Calculated properties

Task: estimate the DFT (r2SCAN) result for hexagonal tantalum nitride (#187) (isostructural with WC, tensile axis [2-1-10], superposed isotropic pressure held at 4 GPa, remaining stresses relaxed, stress and strain with respect to the hydrostatically compressed crystal).
Answer: length of the most stretched Ta–N bond at 27.5% tensile strain 2.421 Å